First-principles data

According to PBE, In6Te5Se4 (P31m) has a mass per unit volume of 5.35 g/cc, an E_compound − E_competing phases of 32 meV/atom and an atomisation energy per atom of 2.82 eV per atom.

According to r2SCAN, Al3 Cl1 Li4 O12 Si3 (P-43n) has a mass per unit volume of 2.33 g/cc, an E_compound − E_competing phases of 4 meV/atom and an atomisation energy per atom of 5.84 eV per atom.

According to r2SCAN+rVV10, Br2 H4 In1 N1 (F-43m) has a mass per unit volume of 3.88 g/cc, an E_compound − E_competing phases of 23 meV/atom and an atomisation energy per atom of 3.08 eV per atom.

According to r2SCAN+rVV10, Cs2(HF2)Br (C2/m) has a mass per unit volume of 4.44 g/cc, an E_compound − E_competing phases of 12 meV/atom and an atomisation energy per atom of 3.50 eV per atom.

At the r2SCAN level, Ca1 O3 Te1 (Pnma) shows a mass per unit volume of 4.74 g/cc, an E_compound − E_competing phases of 31 meV/atom and an atomisation energy per atom of 4.68 eV per atom.

At the PBEsol level, Pb2 Sn1 Sr1 (P4/mmm) shows a mass per unit volume of 8.81 g/cc and a N(EF) of 0.22 per eV per atom.

According to PBE, Ru1 Sn1 Ti1 (F-43m) has a mass per unit volume of 7.50 g/cc, an E_compound − E_competing phases of 298 meV/atom, an atomisation energy per atom of 5.27 eV per atom and a N(EF) of 1.99 per eV per atom.

At the vdW-DF3-opt2 level, K1 O1 Tl1 (C2/m) shows a mass per unit volume of 6.21 g/cc and an E_compound − E_competing phases of -80 meV/atom.

At the PBEsol level, Mo1 Re1 Ta2 (Fm-3m) shows a mass per unit volume of 16.60 g/cc and a N(EF) of 0.48 per eV per atom.

At the r2SCAN level, Ni1 Pt1 S2 (Pmmm) shows a mass per unit volume of 7.71 g/cc, an E_compound − E_competing phases of 25 meV/atom, an atomisation energy per atom of 4.55 eV per atom and a N(EF) of 0.07 per eV per atom.

According to r2SCAN, As2 La1 Ru2 (I4/mmm) has a mass per unit volume of 8.52 g/cc, an E_compound − E_competing phases of 1 meV/atom and a N(EF) of 0.47 per eV per atom.

According to r2SCAN, MgTiN2 (R-3m) has a mass per unit volume of 4.26 g/cc, an E_compound − E_competing phases of -119 meV/atom and an atomisation energy per atom of 5.56 eV per atom.

According to r2SCAN, Br5 Cl3 Ta1 Tl1 (P1) has a mass per unit volume of 4.68 g/cc, an E_compound − E_competing phases of 32 meV/atom and an atomisation energy per atom of 3.10 eV per atom.

At the r2SCAN+rVV10 level, Lu3 Ni3 Pb2 (Cmcm) shows a mass per unit volume of 11.65 g/cc, an atomisation energy per atom of 4.80 eV per atom and a N(EF) of 0.565 per eV per atom.

According to r2SCAN, Au2 Th1 (P6/mmm) has a mass per unit volume of 15.24 g/cc, an E_compound − E_competing phases of -62 meV/atom, an atomisation energy per atom of 5.04 eV per atom and a N(EF) of 0.53 per eV per atom.

According to r2SCAN+rVV10, Ba3 Pb2 Se2 (R-3m) has a mass per unit volume of 6.39 g/cc, an E_compound − E_competing phases of 16 meV/atom, an atomisation energy per atom of 4.24 eV per atom and a N(EF) of 0.01 per eV per atom.

At the r2SCAN level, O2 Pa1 (Fm-3m) shows a mass per unit volume of 10.87 g/cc, an E_compound − E_competing phases of -100 meV/atom, an atomisation energy per atom of 7.85 eV per atom and a N(EF) of 0.65 per eV per atom. As measured, it has a density of 10.45 g/cm³ (fluorite).

According to r2SCAN, Cs2 F6 Ga1 Li1 (P-3m1) has a mass per unit volume of 4.47 g/cc, an E_compound − E_competing phases of -23 meV/atom and an atomisation energy per atom of 4.19 eV per atom.

According to r2SCAN, B2 H1 Lu3 Si3 (P-62m) has a mass per unit volume of 7.87 g/cc, an E_compound − E_competing phases of 104 meV/atom, an atomisation energy per atom of 5.21 eV per atom and a N(EF) of 0.28 per eV per atom.

At the PBEsol level, Cl1 S1 Zr1 (Pmmn) shows a mass per unit volume of 3.86 g/cc and a N(EF) of 0.38 per eV per atom.

At the r2SCAN level, HfTi2N3 (Immm) shows a mass per unit volume of 8.51 g/cc, an E_compound − E_competing phases of 32 meV/atom, an atomisation energy per atom of 6.92 eV per atom and a N(EF) of 0.40 per eV per atom.

According to r2SCAN, H6 Li4 Os1 (R-3c) has a mass per unit volume of 3.75 g/cc, an E_compound − E_competing phases of -61 meV/atom and an atomisation energy per atom of 3.05 eV per atom.

According to r2SCAN+rVV10, Br6 In2 Zr1 (I4/m) has a mass per unit volume of 4.70 g/cc, an E_compound − E_competing phases of 5 meV/atom and an atomisation energy per atom of 3.48 eV per atom.

At the r2SCAN+rVV10 level, Ca1 Ge1 P2 S6 (P2_1) shows a mass per unit volume of 2.80 g/cc and an atomisation energy per atom of 3.94 eV per atom.

At the r2SCAN+rVV10 level, Ge1 Ni2 Sr1 (P6_3/mmc) shows a mass per unit volume of 6.14 g/cc, an E_compound − E_competing phases of 5 meV/atom, an atomisation energy per atom of 4.36 eV per atom and a N(EF) of 0.55 per eV per atom.

According to PBE, Sc5Pt2 (C2/c) has a mass per unit volume of 6.64 g/cc, an E_compound − E_competing phases of 39 meV/atom, an atomisation energy per atom of 5.32 eV per atom and a N(EF) of 1.52 per eV per atom.

At the r2SCAN level, Cl1 F1 N2 Th2 (P4/nmm) shows a mass per unit volume of 8.51 g/cc, an E_compound − E_competing phases of 2 meV/atom and an atomisation energy per atom of 6.73 eV per atom.

At the r2SCAN level, La1 O6 Sr2 Ta1 (P2_1/c) shows a mass per unit volume of 6.52 g/cc, an E_compound − E_competing phases of 5 meV/atom and an atomisation energy per atom of 6.62 eV per atom.

According to r2SCAN, SrAlSiH (P3m1) has a mass per unit volume of 3.12 g/cc, an E_compound − E_competing phases of -54 meV/atom and an atomisation energy per atom of 3.62 eV per atom.

At the r2SCAN level, ferroelectric LiTaO3 (R3c) shows a mass per unit volume of 7.45 g/cc, an E_compound − E_competing phases of -38 meV/atom and an atomisation energy per atom of 6.56 eV per atom. Experimentally, LiTaO3 (R3c) has a density of 7.45 g/cm³ (trigonal, single crystal, 298 K).

According to r2SCAN, ordered Cs0.5Na0.5AcO2 (P3m1) has a mass per unit volume of 6.92 g/cc, an E_compound − E_competing phases of 54 meV/atom and an atomisation energy per atom of 5.23 eV per atom.

According to r2SCAN, NaBa2(HF2)F4 (C2/m) has a mass per unit volume of 4.21 g/cc, an E_compound − E_competing phases of 42 meV/atom and an atomisation energy per atom of 4.70 eV per atom.